Calculated properties

Zr₇N₆H₂ (space group R3̄m, No. 166) by linear response in r2SCAN -> electron-phonon interaction constant λ 0.32
TiGe₂ (space group P6₂22, No. 180), spin-orbit: if heavy by linear response in r2SCAN -> electron-phonon interaction constant λ 0.38